Simulation summary

BiPS4 [Ibca] by r2SCAN+rVV10, without spin-orbit coupling, over all directions → conduction-band effective mass 0.49 m₀